DFT results

## amorphous Ta2O5/ZrO2-doped HfO2 (8.1 mol% Ta2O5 and 5.4 mol% ZrO2)
r²SCAN+rVV10 results
remark: a learned potential made the glass
harmonic heat capacity (100 K): 0.117 J/(g K)
harmonic heat capacity (150 K): 0.174 J/(g K)
harmonic heat capacity (200 K): 0.219 J/(g K)
harmonic heat capacity (250 K): 0.253 J/(g K)
harmonic heat capacity (300 K): 0.278 J/(g K)
harmonic heat capacity (400 K): 0.310 J/(g K)

## a-Al0.54B0.26Si0.2O0.64N0.64
r²SCAN+rVV10 results
remark: a learned potential made the glass
harmonic heat capacity (100 K): 0.213 J/(g K)
harmonic heat capacity (150 K): 0.382 J/(g K)
harmonic heat capacity (200 K): 0.537 J/(g K)
harmonic heat capacity (250 K): 0.670 J/(g K)
harmonic heat capacity (300 K): 0.781 J/(g K)
harmonic heat capacity (400 K): 0.944 J/(g K)

## amorphous Co61P21Ta18
r2SCAN meta-GGA results
remark: a learned potential made the glass
harmonic heat capacity (100 K): 0.171 J/(g K)
harmonic heat capacity (150 K): 0.234 J/(g K)
harmonic heat capacity (200 K): 0.268 J/(g K)
harmonic heat capacity (250 K): 0.288 J/(g K)
harmonic heat capacity (300 K): 0.300 J/(g K)
harmonic heat capacity (400 K): 0.313 J/(g K)

## a-SiO0.49N
r²SCAN+rVV10 results
remark: a learned potential made the glass
harmonic heat capacity (500 K): 0.958 J/(g K)
harmonic heat capacity (600 K): 1.03 J/(g K)

## a-SnO2-GeO2-In2O3-ZnO (molar ratio 65.6:16.9:5.8:11.6)
r²SCAN+rVV10 results
remark: a learned potential made the glass
harmonic heat capacity (100 K): 0.167 J/(g K)
harmonic heat capacity (150 K): 0.248 J/(g K)
harmonic heat capacity (200 K): 0.311 J/(g K)
harmonic heat capacity (250 K): 0.359 J/(g K)
harmonic heat capacity (300 K): 0.395 J/(g K)
harmonic heat capacity (400 K): 0.441 J/(g K)

## a-ZrO2-SrO-Al2O3 (molar ratio 71.7:19.6:8.7)
r²SCAN+rVV10 results
remark: a learned potential made the glass
harmonic heat capacity (500 K): 0.565 J/(g K)
harmonic heat capacity (600 K): 0.584 J/(g K)

## a-La2O3-PbO-HfO2-Bi2O3 (molar ratio 36.8:27.9:25:10.3)
r²SCAN+rVV10 results
remark: a learned potential made the glass
harmonic heat capacity (500 K): 0.303 J/(g K)
harmonic heat capacity (600 K): 0.309 J/(g K)

## a-Si0.82Al0.18O0.46N0.97
r²SCAN+rVV10 results
remark: a learned potential made the glass
harmonic heat capacity (500 K): 0.966 J/(g K)
harmonic heat capacity (600 K): 1.03 J/(g K)

## amorphous Hf74Mg19Al7 oxide
r²SCAN+rVV10 results
remark: a learned potential made the glass
harmonic heat capacity (500 K): 0.368 J/(g K)
harmonic heat capacity (600 K): 0.380 J/(g K)

## a-(La2O3)0.066(Nb2O5)0.035(B2O3)0.194(SiO2)0.081(MgO)0.624
r²SCAN+rVV10 results
remark: a learned potential made the glass
harmonic heat capacity (500 K): 0.838 J/(g K)
harmonic heat capacity (600 K): 0.882 J/(g K)

## a-Al2O3-La2O3-MgO (molar ratio 31.5:29.8:38.7)
r²SCAN+rVV10 results
remark: a learned potential made the glass
harmonic heat capacity (500 K): 0.582 J/(g K)
harmonic heat capacity (600 K): 0.603 J/(g K)

## a-Te53S27As20
r²SCAN+rVV10 results
remark: a learned potential made the glass
harmonic heat capacity (500 K): 0.268 J/(g K)
harmonic heat capacity (600 K): 0.270 J/(g K)

## a-Se48Te39Sb13
r²SCAN+rVV10 results
remark: a learned potential made the glass
harmonic heat capacity (500 K): 0.238 J/(g K)
harmonic heat capacity (600 K): 0.239 J/(g K)

## a-Hf0.82Al0.18O1.54N0.25
r²SCAN+rVV10 results
remark: a learned potential made the glass
harmonic heat capacity (500 K): 0.343 J/(g K)
harmonic heat capacity (600 K): 0.356 J/(g K)

## a-ZnO-SiO2-WO3 (molar ratio 60:20:20)
r²SCAN+rVV10 results
remark: a learned potential made the glass
harmonic heat capacity (500 K): 0.525 J/(g K)
harmonic heat capacity (600 K): 0.546 J/(g K)

## amorphous Ge28Si20Te30Se22
r²SCAN+rVV10 results
remark: a learned potential made the glass
harmonic heat capacity (500 K): 0.297 J/(g K)
harmonic heat capacity (600 K): 0.300 J/(g K)

## a-As44Se34Ge22
r²SCAN+rVV10 results
remark: a learned potential made the glass
harmonic heat capacity (500 K): 0.322 J/(g K)
harmonic heat capacity (600 K): 0.324 J/(g K)

## Fe66B17C9Co8 amorphous alloy
r2SCAN meta-GGA results
remark: a learned potential made the glass
harmonic heat capacity (500 K): 0.522 J/(g K)
harmonic heat capacity (600 K): 0.533 J/(g K)

## a-(PbO)0.203(Bi2O3)0.052(Al2O3)0.049(SiO2)0.696
r²SCAN+rVV10 results
remark: a learned potential made the glass
harmonic heat capacity (500 K): 0.531 J/(g K)
harmonic heat capacity (600 K): 0.560 J/(g K)

## a-TiO2-Ta2O5-ZrO2 (molar ratio 57.5:14.9:27.6)
r²SCAN+rVV10 results
remark: a learned potential made the glass
harmonic heat capacity (100 K): 0.171 J/(g K)
harmonic heat capacity (150 K): 0.270 J/(g K)
harmonic heat capacity (200 K): 0.348 J/(g K)
harmonic heat capacity (250 K): 0.408 J/(g K)
harmonic heat capacity (300 K): 0.451 J/(g K)
harmonic heat capacity (400 K): 0.508 J/(g K)

## a-La2O3-SrO (molar ratio 47.1:52.9)
r²SCAN+rVV10 results
remark: a learned potential made the glass
harmonic heat capacity (100 K): 0.194 J/(g K)
harmonic heat capacity (150 K): 0.266 J/(g K)
harmonic heat capacity (200 K): 0.311 J/(g K)
harmonic heat capacity (250 K): 0.339 J/(g K)
harmonic heat capacity (300 K): 0.357 J/(g K)
harmonic heat capacity (400 K): 0.378 J/(g K)

## a-Hf0.85Al0.15O1.57N0.23
r²SCAN+rVV10 results
remark: a learned potential made the glass
harmonic heat capacity (500 K): 0.337 J/(g K)
harmonic heat capacity (600 K): 0.349 J/(g K)

## amorphous Si59N36C5 at 2.618 g/cm³
r²SCAN+rVV10 results
remark: a learned potential made the glass
harmonic heat capacity (500 K): 0.929 J/(g K)
harmonic heat capacity (600 K): 0.980 J/(g K)

## a-Hf0.62La0.38O0.78N0.69
r²SCAN+rVV10 results
remark: a learned potential made the glass
harmonic heat capacity (500 K): 0.302 J/(g K)
harmonic heat capacity (600 K): 0.310 J/(g K)

## a-In2O3-Ga2O3-ZnO (23 mol% ZnO and 14.2 mol% Ga2O3, balance In2O3)
r²SCAN+rVV10 results
remark: a learned potential made the glass
harmonic heat capacity (100 K): 0.175 J/(g K)
harmonic heat capacity (150 K): 0.254 J/(g K)
harmonic heat capacity (200 K): 0.313 J/(g K)
harmonic heat capacity (250 K): 0.357 J/(g K)
harmonic heat capacity (300 K): 0.387 J/(g K)
harmonic heat capacity (400 K): 0.425 J/(g K)

## a-Si0.93Ca0.07O1.45N0.32
r²SCAN+rVV10 results
remark: a learned potential made the glass
harmonic heat capacity (500 K): 0.956 J/(g K)
harmonic heat capacity (600 K): 1.02 J/(g K)

## a-Ta2O5-Nb2O5-Bi2O3 (molar ratio 50:30:20)
r²SCAN+rVV10 results
remark: a learned potential made the glass
harmonic heat capacity (100 K): 0.145 J/(g K)
harmonic heat capacity (150 K): 0.206 J/(g K)
harmonic heat capacity (200 K): 0.253 J/(g K)
harmonic heat capacity (250 K): 0.289 J/(g K)
harmonic heat capacity (300 K): 0.315 J/(g K)
harmonic heat capacity (400 K): 0.350 J/(g K)

## a-Al2O3-TiO2-B2O3-SiO2 (molar ratio 21.2:32.9:15.8:30.1)
r²SCAN+rVV10 results
remark: a learned potential made the glass
harmonic heat capacity (500 K): 0.970 J/(g K)
harmonic heat capacity (600 K): 1.03 J/(g K)

## a-Si0.8B0.2O1.16N0.5
r²SCAN+rVV10 results
remark: a learned potential made the glass
harmonic heat capacity (500 K): 1.00 J/(g K)
harmonic heat capacity (600 K): 1.08 J/(g K)

## amorphous Si40Se52Te8
r²SCAN+rVV10 results
remark: a learned potential made the glass
harmonic heat capacity (500 K): 0.380 J/(g K)
harmonic heat capacity (600 K): 0.386 J/(g K)

## a-As35Se32Ge23In10
r²SCAN+rVV10 results
remark: a learned potential made the glass
harmonic heat capacity (100 K): 0.216 J/(g K)
harmonic heat capacity (150 K): 0.260 J/(g K)
harmonic heat capacity (200 K): 0.280 J/(g K)
harmonic heat capacity (250 K): 0.291 J/(g K)
harmonic heat capacity (300 K): 0.297 J/(g K)
harmonic heat capacity (400 K): 0.304 J/(g K)

## Ni56Y36Si8 amorphous alloy
r2SCAN meta-GGA results
remark: a learned potential made the glass
harmonic heat capacity (100 K): 0.249 J/(g K)
harmonic heat capacity (150 K): 0.304 J/(g K)
harmonic heat capacity (200 K): 0.330 J/(g K)
harmonic heat capacity (250 K): 0.344 J/(g K)
harmonic heat capacity (300 K): 0.352 J/(g K)
harmonic heat capacity (400 K): 0.360 J/(g K)